First-principles data

monoclinic HfO2 (#14), nearest-neighbor Ba_Hf–W_Hf pair, charge -1, spin 1/2, about C1 symmetry, nucleus: Hf with 7 O at 2.04 to 2.30 Å, 3.4 Å from the atom with the most spin by HSE06 hybrid DFT (remark: hardly checked against measurements for such a metal; the isotropic part lacks core polarization) → A_iso(¹⁷⁷Hf) 25.8 MHz, ¹⁷⁷Hf dipolar HFC A_dip (A∥ = A_iso + 2A_dip) 1.07 MHz